Computed values

According to r2SCAN+rVV10, the reaction TiCl4 → TiCl3* + Cl* (dissociative adsorption) on Ru(0001)-(2×2)-O surface (0.25 ML, hcp sites) (surface supercell of 1.01 nm²) (remark: the saddle may be that of another motion) has a TS bond length of the Ti–Cl bond that is cleaved of 3.91 angstrom and a lower limit of the transition-state imaginary frequency of 68 cm⁻¹. At the r2SCAN+rVV10 level, the etch step *TiF2 + HCl(g) → *TiF2-Cl + H (on 1 O) (HCl splitting its H-Cl bond) on TiO₂(110) (rutile, fluorinated, terminal F: 5.2 nm⁻², bridging F: 5.2 nm⁻²) (initial-state bond distances from one Ti at the site: 1.86, 1.90, 1.90 and 2.02 Å to O, 1.97 and 1.97 Å to F, surface cell of 1.15 nm²) (remark: sensitive to the slab's thickness; the surface is metastable, as it has a lower form) shows an interatomic Ti-Cl distance in the activated complex (bond made by the reaction) of 2.64 angstrom, a Cl-H separation at the saddle point (bond broken in the reaction) of 1.62 angstrom and a lower limit of the imaginary vibrational frequency at the transition state of 363 cm⁻¹.